Simulation summary

We ran rev-vdW-DF2 on the band of the torsion of CH3 bonded to three Ru (one mode per cell) at the reacting site before the step Me* + H* → CH4 (earlier: CH4 dissociates at a bond to H) on pristine Ru(0001) (slab model with a cell area of 1.0 nm²) (remark: not checked against measurements) and found that its IIR per cell (E ⊥ surface) is 0.0 km/mol.
When the band of the rock of GeH3 bonded to Ge (2 modes per cell) at the reacting site after the step GeH4(g) → GeH3* + H* (at two bonded surface atoms (bare Ge and bare Ge)) on (110)-oriented silicon with hydrogen surface termination outside the reaction site (slab model with a cell area of 1.3 nm²) is calculated with r2SCAN+rVV10 (remark: not checked against measurements; the product may have lower forms), the IIR per cell (E ⊥ surface) is 1.4 km/mol.
When the band of the symmetric C-H stretch of CH3 bonded to three Mo (one mode per cell) at the reacting site after the step AlMe2(OiPr) → AlMe(OiPr)* + Me* on pristine Mo(110) (slab model with a cell area of 1.1 nm²) is calculated with r2SCAN+rVV10 (remark: not checked against measurements; the product may have lower forms), the IIR per cell (E ⊥ surface) is 0.4 km/mol.
When the band of the Al-O stretch of O bonded to Al, Ga and In (mixed with the In-O stretch of O bonded to Al, Ga and In; one mode per cell) at the reacting site after the step O-AlMe(OiPr)* + H2O → O-Al(OH)(OiPr)* + CH4 (earlier: AlMe2(OiPr) monomer binds at O-H and loses Me as CH4) on amorphous InGaZnO4 with 6.9 OH per nm² (1.2 nm² cell) is calculated with r2SCAN+rVV10 (remark: not checked against measurements; one small patch, and a learned potential made the glass; the product may have lower forms), the IIR per cell (E ⊥ surface) is 17 km/mol.